First-principles data

[rev-vdW-DF2 on r²SCAN+rVV10 geometries] SiO2 (amorphous, low density), one Ne atom (remark: not checked against measurements; the glass is a bond-switching model): median lowest-site insertion energy E_ins (5 cells, free-gas reference, negative = bound) = -0.09 eV
[r²SCAN on r²SCAN+rVV10 geometries] organosilica glass (SiCOH) with Si:CH3 = 3:1 (model composition Si30C10O55H30), one HF molecule (remark: not checked against measurements; the glass is a bond-switching model): median lowest-site insertion energy E_ins (5 cells, free-gas reference, negative = bound) = -0.44 eV
[PBE0-D3(BJ) on r²SCAN+rVV10 geometries] BPSG dielectric containing three boron and two phosphorus atoms per 14 silicon atoms (represented by Si28B6P4O75), one He atom (remark: not checked against measurements; the glass is a bond-switching model): median lowest-site insertion energy E_ins (5 cells, free-gas reference, negative = bound) = -0.05 eV
[r²SCAN+rVV10] a-Si3N4, one N2 molecule (remark: not checked against measurements; a learned potential made the glass; for the intact gas, which may also react with the glass): median lowest-site insertion energy E_ins (5 cells, free-gas reference, negative = bound) = 1.17 eV, zero-point-corrected solution energy at the lowest-energy site (gas-phase reference, negative when bound, median over 5 cells) = 1.24 eV